Relaxed structures from a DFT study of TiAl (P4/mmm); L10 structure, in tension along [110]

They can include metastable forms, forms that only their symmetry keeps from distorting, and reference structures, such as a clean host or a free molecule. Many lattices were held, and may come from another functional.

The crystal (TiAl), relaxed in r2SCAN with its tensile strain held at 1% and its other strains free:
{"group": "Pmmm", "cell": {"a": 2.807, "b": 2.839, "c": 4.046}, "sites": [["Al", "1h", 0.5, 0.5, 0.5], ["Ti", "1a", 0, 0, 0]]}

The crystal (TiAl), relaxed in r2SCAN with its tensile strain held at 2.5% and its other strains free:
{"group": "Pmmm", "cell": {"a": 2.801, "b": 2.881, "c": 4.021}, "sites": [["Al", "1h", 0.5, 0.5, 0.5], ["Ti", "1a", 0, 0, 0]]}

The crystal (TiAl), relaxed in r2SCAN with its tensile strain held at 5% and its other strains free:
{"group": "Pmmm", "cell": {"a": 2.794, "b": 2.951, "c": 3.973}, "sites": [["Al", "1h", 0.5, 0.5, 0.5], ["Ti", "1a", 0, 0, 0]]}

The crystal (TiAl), relaxed in r2SCAN with its tensile strain held at 7.5% and its other strains free:
{"group": "Pmmm", "cell": {"a": 2.791, "b": 3.022, "c": 3.912}, "sites": [["Al", "1h", 0.5, 0.5, 0.5], ["Ti", "1a", 0, 0, 0]]}

The crystal (TiAl), relaxed in r2SCAN with its tensile strain held at 10% and its other strains free:
{"group": "Pmmm", "cell": {"a": 2.787, "b": 3.092, "c": 3.849}, "sites": [["Al", "1h", 0.5, 0.5, 0.5], ["Ti", "1a", 0, 0, 0]]}

The crystal (TiAl), relaxed in r2SCAN with its tensile strain held at 12.5% and its other strains free:
{"group": "Pmmm", "cell": {"a": 2.784, "b": 3.162, "c": 3.784}, "sites": [["Al", "1h", 0.5, 0.5, 0.5], ["Ti", "1a", 0, 0, 0]]}

The crystal (TiAl), relaxed in r2SCAN with its tensile strain held at 15% and its other strains free:
{"group": "Pmmm", "cell": {"a": 2.781, "b": 3.233, "c": 3.716}, "sites": [["Al", "1h", 0.5, 0.5, 0.5], ["Ti", "1a", 0, 0, 0]]}

The crystal (TiAl), relaxed in r2SCAN with its tensile strain held at 17.5% and its other strains free:
{"group": "Pmmm", "cell": {"a": 2.786, "b": 3.303, "c": 3.613}, "sites": [["Al", "1h", 0.5, 0.5, 0.5], ["Ti", "1a", 0, 0, 0]]}

The crystal (TiAl), relaxed in r2SCAN with its tensile strain held at 16.25% and its other strains free:
{"group": "Pmmm", "cell": {"a": 2.781, "b": 3.268, "c": 3.674}, "sites": [["Al", "1h", 0.5, 0.5, 0.5], ["Ti", "1a", 0, 0, 0]]}

The crystal (TiAl), relaxed in r2SCAN with its tensile strain held at 15.62% and its other strains free:
{"group": "Pmmm", "cell": {"a": 2.781, "b": 3.25, "c": 3.698}, "sites": [["Al", "1h", 0.5, 0.5, 0.5], ["Ti", "1a", 0, 0, 0]]}

The crystal (TiAl), relaxed in r2SCAN with its tensile strain held at 13.94% and its other strains free:
{"group": "Pmmm", "cell": {"a": 2.782, "b": 3.203, "c": 3.746}, "sites": [["Al", "1h", 0.5, 0.5, 0.5], ["Ti", "1a", 0, 0, 0]]}

The crystal (TiAl), relaxed in PBEsol with its tensile strain held at 1% and its other strains free:
{"group": "Pmmm", "cell": {"a": 2.793, "b": 2.824, "c": 4.022}, "sites": [["Al", "1h", 0.5, 0.5, 0.5], ["Ti", "1a", 0, 0, 0]]}

The crystal (TiAl), relaxed in PBEsol with its tensile strain held at 2.5% and its other strains free:
{"group": "Pmmm", "cell": {"a": 2.789, "b": 2.866, "c": 3.992}, "sites": [["Al", "1h", 0.5, 0.5, 0.5], ["Ti", "1a", 0, 0, 0]]}

The crystal (TiAl), relaxed in PBEsol with its tensile strain held at 5% and its other strains free:
{"group": "Pmmm", "cell": {"a": 2.785, "b": 2.936, "c": 3.934}, "sites": [["Al", "1h", 0.5, 0.5, 0.5], ["Ti", "1a", 0, 0, 0]]}

The crystal (TiAl), relaxed in PBEsol with its tensile strain held at 7.5% and its other strains free:
{"group": "Pmmm", "cell": {"a": 2.782, "b": 3.006, "c": 3.873}, "sites": [["Al", "1h", 0.5, 0.5, 0.5], ["Ti", "1a", 0, 0, 0]]}

The crystal (TiAl), relaxed in PBEsol with its tensile strain held at 10% and its other strains free:
{"group": "Pmmm", "cell": {"a": 2.778, "b": 3.076, "c": 3.813}, "sites": [["Al", "1h", 0.5, 0.5, 0.5], ["Ti", "1a", 0, 0, 0]]}

The crystal (TiAl), relaxed in PBEsol with its tensile strain held at 12.5% and its other strains free:
{"group": "Pmmm", "cell": {"a": 2.773, "b": 3.146, "c": 3.755}, "sites": [["Al", "1h", 0.5, 0.5, 0.5], ["Ti", "1a", 0, 0, 0]]}

The crystal (TiAl), relaxed in PBEsol with its tensile strain held at 15% and its other strains free:
{"group": "Pmmm", "cell": {"a": 2.77, "b": 3.216, "c": 3.685}, "sites": [["Al", "1h", 0.5, 0.5, 0.5], ["Ti", "1a", 0, 0, 0]]}

The crystal (TiAl), relaxed in PBEsol with its tensile strain held at 17.5% and its other strains free:
{"group": "Pmmm", "cell": {"a": 2.769, "b": 3.286, "c": 3.596}, "sites": [["Al", "1h", 0.5, 0.5, 0.5], ["Ti", "1a", 0, 0, 0]]}

The crystal (TiAl), relaxed in PBEsol with its tensile strain held at 16.25% and its other strains free:
{"group": "Pmmm", "cell": {"a": 2.769, "b": 3.251, "c": 3.645}, "sites": [["Al", "1h", 0.5, 0.5, 0.5], ["Ti", "1a", 0, 0, 0]]}

The crystal (TiAl), relaxed in PBEsol with its tensile strain held at 15.62% and its other strains free:
{"group": "Pmmm", "cell": {"a": 2.769, "b": 3.233, "c": 3.667}, "sites": [["Al", "1h", 0.5, 0.5, 0.5], ["Ti", "1a", 0, 0, 0]]}

The crystal (TiAl), relaxed in PBEsol with its tensile strain held at 13.81% and its other strains free:
{"group": "Pmmm", "cell": {"a": 2.773, "b": 3.183, "c": 3.717}, "sites": [["Al", "1h", 0.5, 0.5, 0.5], ["Ti", "1a", 0, 0, 0]]}

The crystal (TiAl), relaxed in RPBE with its tensile strain held at 1% and its other strains free:
{"group": "Pmmm", "cell": {"a": 2.841, "b": 2.874, "c": 4.088}, "sites": [["Al", "1h", 0.5, 0.5, 0.5], ["Ti", "1a", 0, 0, 0]]}

The crystal (TiAl), relaxed in RPBE with its tensile strain held at 2.5% and its other strains free:
{"group": "Pmmm", "cell": {"a": 2.835, "b": 2.916, "c": 4.062}, "sites": [["Al", "1h", 0.5, 0.5, 0.5], ["Ti", "1a", 0, 0, 0]]}

The crystal (TiAl), relaxed in RPBE with its tensile strain held at 5% and its other strains free:
{"group": "Pmmm", "cell": {"a": 2.828, "b": 2.987, "c": 4.013}, "sites": [["Al", "1h", 0.5, 0.5, 0.5], ["Ti", "1a", 0, 0, 0]]}

The crystal (TiAl), relaxed in RPBE with its tensile strain held at 7.5% and its other strains free:
{"group": "Pmmm", "cell": {"a": 2.824, "b": 3.059, "c": 3.953}, "sites": [["Al", "1h", 0.5, 0.5, 0.5], ["Ti", "1a", 0, 0, 0]]}

The crystal (TiAl), relaxed in RPBE with its tensile strain held at 10% and its other strains free:
{"group": "Pmmm", "cell": {"a": 2.822, "b": 3.13, "c": 3.89}, "sites": [["Al", "1h", 0.5, 0.5, 0.5], ["Ti", "1a", 0, 0, 0]]}

The crystal (TiAl), relaxed in RPBE with its tensile strain held at 12.5% and its other strains free:
{"group": "Pmmm", "cell": {"a": 2.817, "b": 3.201, "c": 3.828}, "sites": [["Al", "1h", 0.5, 0.5, 0.5], ["Ti", "1a", 0, 0, 0]]}

The crystal (TiAl), relaxed in RPBE with its tensile strain held at 15% and its other strains free:
{"group": "Pmmm", "cell": {"a": 2.813, "b": 3.272, "c": 3.761}, "sites": [["Al", "1h", 0.5, 0.5, 0.5], ["Ti", "1a", 0, 0, 0]]}

The crystal (TiAl), relaxed in RPBE with its tensile strain held at 17.5% and its other strains free:
{"group": "Pmmm", "cell": {"a": 2.812, "b": 3.343, "c": 3.672}, "sites": [["Al", "1h", 0.5, 0.5, 0.5], ["Ti", "1a", 0, 0, 0]]}

The crystal (TiAl), relaxed in RPBE with its tensile strain held at 16.25% and its other strains free:
{"group": "Pmmm", "cell": {"a": 2.812, "b": 3.308, "c": 3.72}, "sites": [["Al", "1h", 0.5, 0.5, 0.5], ["Ti", "1a", 0, 0, 0]]}

The crystal (TiAl), relaxed in RPBE with its tensile strain held at 15.62% and its other strains free:
{"group": "Pmmm", "cell": {"a": 2.812, "b": 3.29, "c": 3.743}, "sites": [["Al", "1h", 0.5, 0.5, 0.5], ["Ti", "1a", 0, 0, 0]]}

The crystal (TiAl), relaxed in RPBE with its tensile strain held at 13.78% and its other strains free:
{"group": "Pmmm", "cell": {"a": 2.815, "b": 3.237, "c": 3.794}, "sites": [["Al", "1h", 0.5, 0.5, 0.5], ["Ti", "1a", 0, 0, 0]]}
